Computed values

Q: What does DFT-r2SCAN give for cubic Li3Bi (Fm-3m, No. 225)?
A: The hole effective mass mh* harmonically averaged over directions is 0.243 mₑ.

Task: estimate the DFT-PBE result for HgZnGaP2 (P2/m, No. 10).
Answer: DOS within ~0.2 eV of EF 0.351 states/eV per atom

Experimentally, Cs2Te (Pnma) has a band gap of 3.2 eV (p-type).
Q: What does GW (G₀W₀@LDA) give for Cs2Te (Fm-3m, No. 225)?
A: The calculated bandgap energy is 3.02 eV.

Task: estimate the AM05 result for CsPbI3 (Amm2, No. 38).
Answer: calculated Eg (direct) 1.374 eV